Calculated properties

compound  space group  case  theory  remark  result
CaH2O2  P-3m1  +1.5% biaxial strain in the (0001) plane, other dimensions held  PET-OMat-S+D3(BJ) (machine-learned potential)  -  strain energy 1.981 meV per atom; average in-plane stress (tensile positive) 1.975 GPa
Ba$_{2}$SrHfTi$_{2}$O$_{9}$  #65  +2% biaxial strain in the (001) plane, other dimensions held  r²SCAN  doubtful  strain energy 12.59 meV per atom
GeSiN$_{2}$O  #9  -2% uniaxial strain along [010]  MACE-MPA-0+D3(BJ) (machine-learned potential)  -  strain energy 2.382 meV per atom; axial stress under uniaxial loading (tensile positive) -2.914 GPa
carbon (C)  -  2D sheet, -1.5% biaxial strain in its plane  rSCAN  -  strain energy 16.76 meV per atom; average in-plane stress σ$_{2D}$ (+ tensile, − compressive) -7.033 N/m
WMo$_{2}$CrN$_{4}$  #156  -4.5% uniaxial strain along [0001], other dimensions held  PET-OMat-S (machine-learned potential)  -  strain energy 47.55 meV per atom; axial stress under uniaxial loading (tensile positive) -37.67 GPa
LiCo$_{3}$O$_{6}$  #12  -2% biaxial strain in the (001) plane  PET-OMat-S (machine-learned potential)  -  strain energy 8.185 meV per atom; average in-plane stress (tensile positive) -6.431 GPa
zirconium sulfocarbide MAX phase  -  -1.2% biaxial strain in the (11-20) plane  PET-OMAD-S (machine-learned potential)  -  strain energy 4.372 meV per atom; average in-plane stress (tensile positive) -3.921 GPa
ordered AlSe$_{0.5}$S$_{0.5}$  #156  +1.6% biaxial strain in the (0001) plane  PET-MAD-S 1.6+D3(BJ) (machine-learned potential)  -  strain energy 5.147 meV per atom; average in-plane stress (tensile positive) 2.102 GPa
MgCd2ZnSe4  Amm2  -1.2% uniaxial strain along [100]  GGA-PBEsol  -  strain energy 0.655 meV per atom; axial stress under uniaxial loading (tensile positive) -0.603 GPa
orthorhombic molybdenum digermanide  -  -1.5% biaxial strain in the (001) plane  SevenNet-0 (machine-learned potential)  -  strain energy 5.604 meV per atom; average in-plane stress (tensile positive) -3.716 GPa
Ti$_{2}$CN  #25  +0.8% uniaxial strain along [010]  GFN1-xTB (tight binding)  -  strain energy 0.693 meV per atom; axial stress under uniaxial loading (tensile positive) 2.582 GPa
tetragonal BaNi$_{2}$As$_{2}$  #139  +2.4% uniaxial strain along [110]  MACE-MPA-0 (machine-learned potential)  -  strain energy 1.450 meV per atom; axial stress under uniaxial loading (tensile positive) 0.973 GPa
NbW$_{2}$Si$_{6}$  #21  +3% uniaxial strain along [100], other dimensions held  PET-OMAD-S (machine-learned potential)  -  strain energy 12.90 meV per atom; axial stress under uniaxial loading (tensile positive) 9.701 GPa
Sn$_{2}$SiGe$_{3}$  #44  -0.5% biaxial strain in the (001) plane  GFN1-xTB (tight binding)  -  strain energy 0.330 meV per atom; average in-plane stress (tensile positive) -0.439 GPa
CrFeNi2  Pmmm  +1.6% biaxial strain in the (001) plane, other dimensions held  MEAM (force field)  -  strain energy 7.372 meV per atom; average in-plane stress (tensile positive) 6.190 GPa
Mo6SnS8  R-3  -0.8% biaxial strain in the (10-10) plane  GGA-PBEsol  -  strain energy 1.261 meV per atom; average in-plane stress (tensile positive) -1.313 GPa
Pt$_{3}$ZnO$_{6}$  #65  +1.5% uniaxial strain along [100], other dimensions held  PET-OMat-S (machine-learned potential)  -  strain energy 2.562 meV per atom; axial stress under uniaxial loading (tensile positive) 4.593 GPa
wurtzite boron nitride  -  +1% biaxial strain in the (11-20) plane  PET-OMat-S (machine-learned potential)  -  strain energy 3.564 meV per atom; average in-plane stress (tensile positive) 9.349 GPa
ordered Mg$_{0.5}$Zn$_{0.5}$O  #156  -1.5% biaxial strain in the (0001) plane  SevenNet-l3i5 (machine-learned potential)  -  strain energy 3.508 meV per atom; average in-plane stress (tensile positive) -3.093 GPa
AgIn$_{3}$  #139  +2% biaxial strain in the (001) plane, other dimensions held  MACE-MPA-0 (machine-learned potential)  -  strain energy 5.378 meV per atom; average in-plane stress (tensile positive) 1.633 GPa
aluminium nitride (AlN)  -  +1.6% biaxial strain in the (10-10) plane  PBE+D3(BJ)  -  strain energy 6.290 meV per atom; average in-plane stress (tensile positive) 6.251 GPa
MoO3-II  P21/m  -0.8% uniaxial strain along [010]  r2SCAN+rVV10  -  strain energy 0.593 meV per atom; axial stress under uniaxial loading (tensile positive) -1.896 GPa
PbCdSSe  #156  -0.5% uniaxial strain along [11-20]  PET-MAD-S 1.6 (machine-learned potential)  -  strain energy 0.106 meV per atom; axial stress under uniaxial loading (tensile positive) -0.280 GPa
GST-225 (Ge$_{2}$Sb$_{2}$Te$_{5}$)  #8  -3% biaxial strain in the (001) plane  MACE-MPA-0 (machine-learned potential)  -  strain energy 13.24 meV per atom; average in-plane stress (tensile positive) -2.244 GPa
BaSb$_{2}$  #11  +3% uniaxial strain along [010]  GGA-PBE  -  strain energy 5.130 meV per atom; axial stress under uniaxial loading (tensile positive) 1.446 GPa
cubic Laves phase LuAl$_{2}$  -  +1.5% biaxial strain in the (001) plane  PET-MAD-S 1.6 (machine-learned potential)  -  strain energy 4.928 meV per atom; average in-plane stress (tensile positive) 2.733 GPa
PbIn2O4  Ama2  +2.25% shear strain between [001] and [010]  r²SCAN  -  strain energy 0.286 meV per atom; shear stress τ 0.252 GPa
α-PbO2-type titania  -  -1.5% biaxial strain in the (100) plane  Buckingham (force field)  -  strain energy 3.763 meV per atom; average in-plane stress (tensile positive) -4.093 GPa
stannic oxide (SnO$_{2}$)  #186  +4.5% biaxial strain in the (0001) plane  LDA  -  strain energy 50.04 meV per atom; average in-plane stress (tensile positive) 13.34 GPa
L10 FeNi  -  +2% biaxial strain in the (001) plane  EAM (force field)  -  strain energy 3.483 meV per atom; average in-plane stress (tensile positive) 2.429 GPa
TaW$_{6}$Mo  #166  +4.5% shear strain between [0001] and [1-100]  EAM (force field)  -  strain energy 14.09 meV per atom; shear stress τ 6.230 GPa
Pb$_{3}$SnS$_{4}$  #123  +2.4% biaxial strain in the (110) plane, other dimensions held  LAK  -  strain energy 12.75 meV per atom; average in-plane stress (tensile positive) 2.867 GPa